Calculated properties

amorphous HfO2 with 6.7 OH per nm², reaction O-H* + LaCp3 → O-La(C5H5)2* + CpH (LaCp3 = tris(cyclopentadienyl)lanthanum) at a full inhibitor layer of aniline (bound by aniline + OH* → C6H6N* + H2O; 4.2 per nm²), 1.19 nm² cell; optB88-vdW//r2SCAN+rVV10 (remark: not checked against measurements; a surface atom is drawn up, over an unknown barrier; an unconfirmed saddle; one patch of a glass that a learned potential made); transition-state energy (relative to the separated reactants) 1.45 eV; activation barrier (from the adsorbed state) 2.58 eV; shift of the transition-state energy by the inhibitor (inhibited less uninhibited surface, each at its best site) 2.76 eV
Ru(0001) (clean surface), reaction RuO4 → RuO3* + O* at a full inhibitor layer of butyltrihydroxysilane (bound by Si(nBu)(OH)3 → SiC4H11O3* + ½ H2; 5.1 per nm²), 1.57 nm² surface unit cell; rev-vdW-DF2//r2SCAN+rVV10 (remark: not checked against measurements; from a constrained structure, not a true saddle); transition-state energy (relative to the separated reactants) -2.36 eV; shift of the transition-state energy by the inhibitor (inhibited less uninhibited surface, each at its best site) 2.18 eV